Computed values

Compound & Space group & System & Method & Remark & Result \\
\hline
Ru3PtNi3Ge4 & P3m1 & -2.25% biaxial strain in the (0001) plane & r2SCAN & - & density of states within about 0.4 eV of the Fermi energy 0.665 states/eV per atom \\
hexagonal W$_{4}$Mo$_{3}$N$_{7}$ & P$\bar{6}$m2 & P$\bar{6}$m2 atomic arrangement with 21% mixed pairs & r2SCAN & - & density of states within about 0.4 eV of the Fermi energy 0.540 states/eV per atom \\
Li3FeN2 & Ibam & +5.4% shear strain between [001] and [100] & PBE & - & density of states within about 0.4 eV of the Fermi energy 0.355 states/eV per atom; spin polarization near the Fermi level -39.68 %; largest single-site spin moment (m$_{max}$) 0.802 Bohr magnetons; total energy per atom referenced to zero strain 4.310 meV/atom; shear component of the stress tensor 2.890 GPa \\
monoclinic Hf$_{3}$Ti$_{2}$MoN$_{6}$ & Pm & (010) plane strained biaxially by -1.6% & revTPSS & - & density of states within about 0.4 eV of the Fermi energy 0.379 states/eV per atom \\
tetragonal Ca$_{2}$Mn$_{2}$N & P4/mmm & (001) plane strained biaxially by -1% & r2SCAN+rVV10 & - & density of states within about 0.4 eV of the Fermi energy 0.617 states/eV per atom \\
FeYAsS & P4/nmm & no spin & PW91 & - & density of states within about 0.4 eV of the Fermi energy 0.583 states/eV per atom \\
CoRu3Si8 & Pmmm & - & RPBE & - & density of states within about 0.4 eV of the Fermi energy 0.384 states/eV per atom \\
hexagonal Hf$_{3}$CN$_{2}$ & P6$_{3}$22 & (0001) plane strained biaxially by +1.6% & r2SCAN & - & density of states within about 0.4 eV of the Fermi energy 0.258 states/eV per atom; total energy per atom referenced to zero strain 12.03 meV/atom; average in-plane stress (tensile positive) 10.15 GPa \\
monoclinic Ga$_{2}$NSb & Pm & - & LDA & - & density of states within about 0.4 eV of the Fermi energy 0.241 states/eV per atom \\
NbW2MoSe8 & Imm2 & - & TPSS & doubtful & density of states within about 0.4 eV of the Fermi energy 0.279 states/eV per atom \\
tetragonal LuBa$_{2}$Cu$_{3}$O$_{6}$ & P4/mmm & uniaxial [001] strain of +2.4% & SCAN & doubtful & density of states within about 0.4 eV of the Fermi energy 0.227 states/eV per atom \\
monoclinic W$_{2}$MoReSe$_{8}$ & Pm & uniaxial [100] strain of -2.4% & PBE+D3(BJ) & - & density of states within about 0.4 eV of the Fermi energy 0.294 states/eV per atom; total energy per atom referenced to zero strain 6.926 meV/atom; axial stress under uniaxial loading (tensile positive) -4.463 GPa \\